First-principles data

## Si vacancy near the interface of nitridated SiO₂ with the polar faces of 4H-SiC, 5.8 Å into the 4H-SiC from interface 1, the Si face, (0001), of 4H-SiC against nitrided SiO2, at a site bonded to 4 C
TASK results
remark: one site in one model; a metastable level in HSE06; the defect moves or rebonds away from this site; includes a wider rearrangement of the stack; the same calculation in HSE06 missed its lab check
(+1/-1) charge transition level above the VBM of 4H-SiC: 1.42 eV

## Cl added to a threefold-coordinated C atom (bonded to three Si) near the 4H-SiC(0001)–Al₂O₃ interface, in the 4H-SiC, 1.0 Å away from interface 2 with Al₂O₃, C face (0001̄)
TASK results
remark: one site in one model; a metastable level in HSE06; a lower structure may be missing; includes a wider rearrangement of the stack; the carrier is trapped on other atoms nearby; the same calculation in HSE06 missed its lab check
(0/-1) charge transition level above the VBM of 4H-SiC: 0.65 eV